{"formula": "Cu₃Al", "sg": "No. 139", "xc": "r2SCAN", "cell volume per atom [Å³/atom]": 12.1}
{"formula": "antimony sulfochloride (SbSCl)", "sg": "No. 62", "xc": "r2SCAN+rVV10", "average Sb Bader charge [e]": 1.42, "average S Bader charge [e]": -0.79, "average Cl Bader charge [e]": -0.63}
{"formula": "HgCr₂O₇", "sg": "No. 145", "xc": "r2SCAN+rVV10", "ab-plane effective electron mass [m_0]": 9.9, "effective mass of electrons along the crystallographic c axis [m_0]": 2.1}
{"formula": "Ba₂LaRh₄Sb₃", "sg": "No. 115", "xc": "r2SCAN", "net spin moment [μB/atom]": 0.06}
{"formula": "K₆Br₂Cl₃F", "sg": "No. 12", "xc": "r2SCAN+SOC", "valence-band spin-splitting energy [meV]": 0.00, "valence-band spin-splitting strength αv [eV Å]": 0.00, "conduction-band spin splitting Δc [meV]": 0.00, "spin-splitting parameter α of the conduction band [eV Å]": 0.00}
{"formula": "AgAlTeSe", "sg": "No. 24", "xc": "r2SCAN+rVV10", "average Ag Bader charge [e]": 0.25, "average Al Bader charge [e]": 2.12, "average Te Bader charge [e]": -1.08, "average Se Bader charge [e]": -1.29}
{"formula": "HfNb₂Mo₃", "sg": "No. 123", "xc": "r2SCAN", "plasma energy ħω_p [eV]": 6.81, "Fermi velocity vF (rms) [×10⁵ m/s]": 5.59, "electrical resistivity times electron MFP [×10⁻¹⁶ Ω m²]": 6.63, "minimum plasma frequency [eV]": 5.68, "plasma frequency along the direction where it is highest [eV]": 7.31, "resistivity scaling figure of merit ρλ for the best axis [×10⁻¹⁶ Ω m²]": 5.79}
{"formula": "Zr₄CuZn", "sg": "No. 123", "xc": "r2SCAN", "CIELAB lightness": 80, "CIE a*": 2, "color parameter b*": -3, "CIE 1976 a,b chroma": 3}
{"formula": "Hf₂ZrZn₆", "sg": "No. 191", "xc": "r2SCAN", "Fermi-level DOS including spin-orbit effects [per eV per atom]": 0.61, "spin-orbit-corrected cohesive energy E_coh [eV/atom]": 3.24}
{"formula": "ZrMn₆AlSn₅", "sg": "No. 187", "xc": "r2SCAN", "absolute local spin moment on Mn including SOC [Bohr magnetons]": 3.49}
{"formula": "Mn₄SiO₇", "sg": "No. 173", "xc": "HSE06", "max. abs. magnetic moment per Mn atom (within atomic spheres) [Bohr magnetons]": 4.17}
{"formula": "NiTaO₄", "sg": "No. 109", "xc": "r2SCAN+U", "opposite-spin valence band edge below the VBM [eV]": 0.05, "width of the fully spin-polarized energy window above the CBM [eV]": 1.89}